First-principles data

We ran HSE06 ΔSCF on r2SCAN+rVV10 geometries on a C atom (in a molecule with no bond to the surface; bonded to 3 H and C; 3.2 Å above the adsorbate-free surface's top heavy atom; one of 2 alike) of intact adsorbed GaEt3 on a-SiO2 with OH coverage of 4.1 nm⁻² (surface concentration Γ = 0.69 nm⁻²) (remark: not checked against measurements; one small patch, and a learned potential made the glass; the surface is metastable, as it has a lower form) and found that its C 1s core-level shift (CLS) referenced to the C atom with 3 H and one C as neighbors in an isolated GaEt3 molecule is -1.04 eV.